First-principles data

- SnCdNaKS4 (I-4), [100]–[001] shear strain: +2.25%: HSE06 electron effective mass 0.30 m₀
- SrPb2SnTe3S (Pm): PBEsol (remark: doubtful) electron effective mass 0.29 m₀
- ordered In0.6Al0.4P0.2Sb0.8 (C2), +3% equibiaxial strain in (001): HSE06 electron effective mass 0.06 m₀
- SnZr3HfO10 (R3m): PBEsol electron effective mass 2.03 m₀
- C6H2B2Cl2O4 (P-1), at 4 GPa: PBEsol+D3(BJ) electron effective mass 1.28 m₀
- Sc2S3 (Fddd), under uniaxial strain of +1.6% in the [001] direction: PBEsol (remark: doubtful) electron effective mass 0.42 m₀
- ScSbSe3, sheet, -0.8% biaxial strain in its plane: LAK electron effective mass 0.46 m₀
- AgPbSeF (P4/nmm), -2% biaxial strain in the (001) plane: r²SCAN (remark: doubtful: two programs disagree under PBEsol) electron effective mass 0.65 m₀